First-principles data

[GGA-PBEsol] MnFe2Ni(11-20) in R-3m, 4.9-Å-thick slab (remark: doubtful): net magnetization = 1.4 μB per atom
[rMS-RPBEl] Nb2BGe in P63/mmc (remark: doubtful): electronic DOS in a window of about ±0.4 eV centered on the Fermi energy = 0.458 states/eV per atom
[HSE06 hybrid DFT] Al5P4Sb in Cm: theoretical bandgap energy = 1.3 eV
[GGA-PBEsol] IrCo4 in I4/mmm: lattice constant a = 2.561 Å, c = 17.09 Å